First-principles data

Within transition-state theory on optB88-vdW//r2SCAN+rVV10, the reaction Mo(CO)6 → MoC6O6(CH3)* (in which the surface's Si-C bond parts, with what it took from the surface in brackets) on amorphous SiO2 with 4.1 Si-CH3 per nm² (1.45 nm² cell, gas at 10 Pa) (remark: r2SCAN+rVV10 missed its lab check on sticking probabilities; may include the release of crowding strain; one patch of a glass that a learned potential made; the slab may have a lower form; with estimated vibrations) is found to have a log10 of the net rate per site in s⁻¹, ignoring competing reactions (150 °C) of -33.5, a log10 of the net rate per site in s⁻¹, ignoring competing reactions (250 °C) of -26.9, a log10 of the net rate per site in s⁻¹, ignoring competing reactions (350 °C) of -22.4 and a log10 of the net rate per site in s⁻¹, ignoring competing reactions (450 °C) of -19.2.

Within transition-state theory on HSE06-D3(BJ)//r2SCAN+rVV10, the reaction N-[C4H8O]* + Hf(NMe2)4 → N-Hf(NMe2)3* + [C4H8O]NMe2* (Hf(NMe2)4 = tetrakis(dimethylamido)hafnium) at a full inhibitor layer of butanal (bound by butanal → C4H8O*; 0.9 per nm²) on amorphous Si3N4 with 4.3 NH2 and 4.3 NH per nm² (1.16 nm² cell, gas at 10 Pa) (remark: not checked against measurements; its edge-sharing tetrahedra may be unusually reactive; one patch of a glass that a learned potential made; the product can fall back, so it assumes a further step that takes 1 s; the slab has a lower form; with estimated vibrations) is found to have a log10 of the net rate per site in s⁻¹, ignoring competing reactions (150 °C) of -25.1, a log10 of the net rate per site in s⁻¹, ignoring competing reactions (250 °C) of -21.7 and a log10 of the net rate per site in s⁻¹, ignoring competing reactions (350 °C) of -19.4.